DFT (r2SCAN) predicts that Ni3Cd [Pmm2, No. 25] (in the Ni3Ag lattice) has a DOS near EF (about ±0.2 eV) of 1.026 states/eV per atom, an average Fermi velocity of 2.662 10⁵ m/s, a spin polarisation near the Fermi level of -61.46 % and a largest single-site spin moment (m_max) of 0.681 Bohr magnetons.
DFT-PBEsol gives LaNiRuSn2 [P4/nmm] a DOS near EF (about ±0.2 eV) of 0.578 states/eV per atom.
DFT (LDA) predicts that BaCuZn2 [Cmcm, No. 63] (+0.75% strain applied along the [100] axis) has a DOS near EF (about ±0.2 eV) of 0.504 states/eV per atom.
WC predicts that V6C3N [R3, No. 146] has a DOS near EF (about ±0.2 eV) of 0.671 states/eV per atom.
hybrid DFT (HSE06) gives Ru3RhCo6 [P3m1, No. 156] (+3% strain applied along the [1-100] axis) (remark: doubtful) a DOS near EF (about ±0.2 eV) of 0.431 states/eV per atom.
r²SCAN+rVV10 predicts that TaNb6 [I4/mmm] (+1.6% biaxial strain in the (001) plane) has a DOS near EF (about ±0.2 eV) of 1.498 states/eV per atom.
hybrid DFT (HSE06) predicts that Ge5MoRh4 [P4/mmm, No. 123] has a DOS near EF (about ±0.2 eV) of 0.423 states/eV per atom.
PBEsol+D3(BJ) predicts that Mg4Bi2N [I4/mmm] has a DOS near EF (about ±0.2 eV) of 0.368 states/eV per atom.
r²SCAN+D3(BJ) gives rock-salt ZnS [Fm-3m] (-1.6% biaxial strain in the (001) plane) a DOS near EF (about ±0.2 eV) of 0.085 states/eV per atom, an E_strained − E_unstrained of 5.054 meV per atom and an avg. in-plane stress (+ = tension) of -3.047 GPa.
DFT (r2SCAN) gives Au7Ge [Fm-3m, No. 225] (remark: doubtful) a DOS near EF (about ±0.2 eV) of 0.299 states/eV per atom.
DFT (r2SCAN) predicts that Co4Ga3Pb [P4/mmm, No. 123] (in the Co4Ga3Ge lattice) has a DOS near EF (about ±0.2 eV) of 0.410 states/eV per atom, a spin polarisation near the Fermi level of 17.11 % and a largest single-site spin moment (m_max) of 0.698 Bohr magnetons.
TM gives MoCr2C [Cmcm, No. 63] a DOS near EF (about ±0.2 eV) of 0.732 states/eV per atom.
PBEsol+SOC gives Mo2CrMn [Fm-3m, No. 225] a DOS near EF (about ±0.2 eV) of 1.038 states/eV per atom.
SCAN gives bcc Fe [Im-3m, No. 229] a DOS near EF (about ±0.2 eV) of 0.899 states/eV per atom, an average Fermi velocity of 4.025 10⁵ m/s, a spin polarisation near the Fermi level of -60.51 % and a largest single-site spin moment (m_max) of 2.655 Bohr magnetons. Experiment gives it an ordered moment of 2.175 μB (α, for Fe, 300 K, spin moment).
r²SCAN+rVV10 gives PtTe2 [P63mc, No. 186] a DOS near EF (about ±0.2 eV) of 0.316 states/eV per atom.
DFT (LDA) predicts that Fe2Pd3Pt2Ni [Amm2, No. 38] has a DOS near EF (about ±0.2 eV) of 1.127 states/eV per atom, a spin polarisation near the Fermi level of -28.33 % and a largest single-site spin moment (m_max) of 2.806 Bohr magnetons.
DFT-PBEsol gives TiNi3Au2 [Cmmm, No. 65] a DOS near EF (about ±0.2 eV) of 0.560 states/eV per atom, a G_VRH of 79.78 GPa, a Young's modulus E in the Hill approximation of 211.1 GPa, a Voigt-Reuss-Hill Poisson ratio ν_VRH of 0.323, a speed of sound (longitudinal, polycrystalline) of 4.859 km s⁻¹ and a vt (polycrystal) of 2.485 km s⁻¹.
vdW-DF3-opt1 gives NiAgCu2 [P2/m] a DOS near EF (about ±0.2 eV) of 0.505 states/eV per atom and an average Fermi velocity of 5.128 10⁵ m/s.
SCAN+rVV10 predicts that VBiO3 [Pm-3m] (remark: not the ground state) has a DOS near EF (about ±0.2 eV) of 0.725 states/eV per atom, a spin polarisation near the Fermi level of 77.34 % and a largest single-site spin moment (m_max) of 1.578 Bohr magnetons.
DFT-PBEsol predicts that NbNi4 [I4/m, No. 87] has a DOS near EF (about ±0.2 eV) of 1.180 states/eV per atom, a G_VRH of 81.53 GPa, a Young's modulus E in the Hill approximation of 218.8 GPa, a single-crystal elastic constant C11 of 318.7 GPa, a single-crystal elastic constant C12 of 175.5 GPa and a single-crystal elastic constant C13 of 197.4 GPa.
DFT (r2SCAN) predicts that Sc2SiSe [R-3m, No. 166] (-1.5% strain applied along the [11-20] axis) has a DOS near EF (about ±0.2 eV) of 0.195 states/eV per atom, an average Fermi velocity of 5.393 10⁵ m/s, an E_strained − E_unstrained of 1.536 meV per atom and a uniaxial stress (tension positive) of -1.495 GPa.
DFT (r2SCAN) predicts that η-AuSn4 [Ccce, No. 68] (+1.5% shear, axes [010] and [001]) has a DOS near EF (about ±0.2 eV) of 0.405 states/eV per atom and a stress in shear of 0.159 GPa.
DFT-PBEsol predicts that ZnCu7 [Fm-3m, No. 225] has a DOS near EF (about ±0.2 eV) of 0.306 states/eV per atom.
r²SCAN+rVV10 predicts that NbMoSe4 [Cmm2, No. 35] has a DOS near EF (about ±0.2 eV) of 0.544 states/eV per atom.